DFT results

HSE06 ΔSCF on r2SCAN+rVV10 geometries run on α-cristobalite SiO2(101) with 4.9 single silanols per nm², N atom (in C12H29HfN3; bonded to 2 C and Hf; N-C 1.38 to 1.46 Å, N-Hf 2.10 Å) of the adsorbed product of the step O-Hf(NEt2)3* + H → O-Hf(NEt2)2(NEtCHMe)* + H2 (earlier: Hf(NEt2)4 binds at O-H and loses NEt2 as HNEt2), coverage 0.61 per nm² (remark: not checked against measurements; the product may have lower forms) finished: core-level N 1s binding-energy shift (relative to N bonded to 2 C and Hf in gaseous Hf(NEt2)4) = 0.82 eV
r²SCAN run on amorphous InGaZnO4 (cooled at 3 K/ps), O atom (bonded to 1 In and 2 Ga; 3.35 Å from the defect) at an O vacancy (charge 0; the missing O was bonded to 3 In and 1 Zn; nearest metals Zn at 1.7 Å, In at 1.8 Å, In at 2.6 Å, In at 3.1 Å and In at 3.3 Å) (remark: not checked against measurements; a learned potential made the glass; with the core hole its sign may differ) finished: initial-state ΔBE(O 1s) vs. the O mean in the defect-free film = 0.15 eV, ΔEB(O 1s, initial state) with respect to the same site in the defect-free cell = -0.05 eV